Simulation summary

| Crystal | System | Method | Remark | Monolayer thickness (from the uncoated surface's top atom to the molecules', not counting H) [Å] |
|---|---|---|---|---|
| clean (100) facet of TiN | ordered monolayer of the thiol C12H26S (R-SH → RS* + ½ H2, R = dodecyl), 4.48 × 10¹⁴ molecules/cm², 2 per cell | rev-vdW-DF2 | this kind of calculation missed its lab check | 13.9 |